- AgMo3O10 in P2/c, #13: r2SCAN+U largest local moment 0.45 Bohr magnetons, net magnetization 0.00 T, energy by which FM order is favored over the best competing order -16 meV per magnetic atom
- CoCuZnGa in F-43m: r2SCAN largest local moment 1.52 Bohr magnetons, net magnetization 0.00 T, Fermi-level spin polarization magnitude 0.00 %, energy by which FM order is favored over the best competing order -16 meV per magnetic atom
- Ti4VO8 in P1: r2SCAN+U largest local moment 1.87 Bohr magnetons, net magnetization 0.00 T, energy by which FM order is favored over the best competing order -13 meV per magnetic atom
- Co21Cu6Al25Ge2 in Cmmm, #65: r2SCAN (remark: the magnetic order is undecided) largest local moment 0.77 Bohr magnetons, net magnetization 0.00 T, Fermi-level spin polarization magnitude 0.00 %